DFT results

crystal	system	method	remark	result
corundum (aluminum oxide)	Mg at the Al position next to Ge at the Al position (Mg$_{\mathrm{Al}}$–Ge$_{\mathrm{Al}}$), charge 0, atom: Ge with 6 O at 1.88 to 1.92 Å, part of the defect	HSE06 ΔSCF on r²SCAN geometries	such values missed their lab check	Ge 2p XPS chemical shift vs. Ge on the Al site (q = +1) -0.56 eV
HfO$_2$/Ge(001)	Ge atom (bonded to 1 F at 1.72 Å, 1 O at 1.85 Å and 2 Ge at 2.46 to 2.50 Å; bonded to the added F; 0.6 Å into the Ge from the interface) at a Ge dangling bond (backed by two Ge and one O) with added F (charge 0; 0.2 Å into the amorphous HfO2 from the interface) in a stack	r²SCAN ΔSCF on HSE06 geometries	atoms' shifts narrowly missed their lab check; one small model of the interface	Ge 2p core-level shift relative to the same atom in the defect-free structure 0.58 eV
coherent Si$_{0.5}$Ge$_{0.5}$/Si(001) heterostructure with Si$_{0.5}$Ge$_{0.5}$ strained to the substrate	Ge atom (bonded to 3 Si at 2.39 to 2.48 Å; 2.0 Å from the defect's centre; 7.8 Å into the Si0.5Ge0.5 from the other interface) at a Si vacancy (charge -2; 7.7 Å into the Si0.5Ge0.5 from the interface) in a stack	HSE06 ΔSCF	atoms' shifts narrowly missed their lab check; one small model of the interface; not converged with the cell's size	Ge 2p core-level shift relative to the mean binding energy inside defect-free Si$_{0.5}$Ge$_{0.5}$ -1.08 eV